Calculated properties

r²SCAN gives CaZn2Si4As6 in P3 an electronic part of the relative permittivity (εel) of 11.41, a frequency of the softest optical mode at the Brillouin-zone center of 20 cm⁻¹, a highest Γ-point phonon frequency including LO–TO splitting of 513 cm⁻¹ and a mean wavenumber of the polar vibrational modes of 29 cm⁻¹. HSE06 gives monoclinic Ta₄SnO₁₁ in P2/c (temperature: 300) a lattice contribution to the thermal conductivity at 300 K, maximum over all directions (Boltzmann transport, HSE06) of 5.11 W/m-K, an isotopically pure mean κL at 300 K (HSE06, BTE) of 3.72 W/m-K, a Γ_4ph/Γ_total of heat-carrying modes (300 K, BTE, HSE06) of 12.5 %, a cutoff MFP giving half of the total lattice thermal conductivity at 300 K by the BTE with the HSE06 hybrid functional of 18.7 nm, a lattice thermal conductivity κa at 300 K (Boltzmann transport, HSE06 hybrid functional) of 2.97 W/m-K and a κph,b (300 K, HSE06 BTE) of 3.19 W/m-K. PBEsol gives half-Heusler NiTiGe a total magnetic moment per atom of 0.00 Bohr magnetons per atom. Boltzmann equation in PBEsol gives rhombohedral Sn₃GeTe₄ in R3m (temperature: 300) an average lattice thermal conductivity at 300 K from the Boltzmann transport equation (PBEsol) of 1.81 W/m-K, a smallest eigenvalue of κ_lat (PBEsol, phonon BTE, T = 300 K) of 1.78 W/m-K, a max/min anisotropy ratio of κ_lat at 300 K from Boltzmann transport calculations using the PBEsol functional of 1.02, an average phonon linewidth-to-frequency ratio at 300 K from the Boltzmann transport equation with PBEsol of 4.26 % and a κC/(κP + κC) at T = 300 K (PBEsol phonon BTE) of 23.74 %. r²SCAN gives orthorhombic Te₂SO₇ in Pmn2₁ a total magnetic moment per atom of 0.00 Bohr magnetons per atom. HSE06 gives orthorhombic O₂NbF₆ in Immm a computed band gap of 2.15 eV. r²SCAN gives orthorhombic Ir₃RuO₈ in Immm a maximum magnetic moment on an individual atom of 0.49 Bohr magnetons, a magnetization of 0.05 T, a magnitude of the spin polarization at the Fermi level of 9 % and a magnetic energy difference ΔE = E_other − EFM (lowest-energy other order) of 9 meV per magnetic atom. r²SCAN+rVV10 gives LiAsSe2 in Cc a ρ of 4.54 g/cm³, a decomposition energy (negative if stable) of -22 meV/atom and an E_coh of 3.16 eV atom⁻¹. a learned potential, on a structure that the potential relaxed and DFT didn't gives tetragonal W₃TiSi₈ in P4/mmm an equilibrium volume V0 from ML force field relaxation only (no DFT relaxation) of 13.50 Å³/atom, a MLFF formation energy E_form of the MLFF-optimised structure without DFT re-optimisation of -0.311 eV atom⁻¹ and a ML-potential decomposition energy (negative if stable, structure relaxed by the potential and not by DFT) of 39 meV/atom. HSE06+D3 predicts that orthorhombic SiSe₂ in Ibam has a computed direct gap Eg^dir of 2.86 eV, a ρ of 3.92 g/cm³ and a decomposition energy (negative if stable) of 20 meV/atom. In the lab, SiSe2 (Ibam) shows a density of 3.65 g/cm³. r²SCAN predicts that orthorhombic In₄AuSr in Cmcm has a current spin polarization (I_maj − I_min)/(I_maj + I_min) of 0.00 %, a min. plasma freq. over all directions of 4.33 eV, a largest plasma energy ħω_p along any direction of 5.07 eV, a ρλ figure of merit of 21.2 10⁻¹⁶ Ω m², a resistivity times electron mean free path along the axis where the product is smallest of 19.1 10⁻¹⁶ Ω m² and a product of bulk resistivity and mean free path along the least favourable axis of 23.5 10⁻¹⁶ Ω m². r²SCAN gives β-Si₃N₄ a ρ of 3.20 g/cm³, a decomposition energy (negative if stable) of -500 meV/atom and an E_coh of 6.02 eV atom⁻¹. Measurements on it find a density of 3170 kg/m³ (β). Measurements on Si3N4 (α, P31c) find a cohesive energy of 3993.2 kJ/mol, or 5.9124 eV per atom.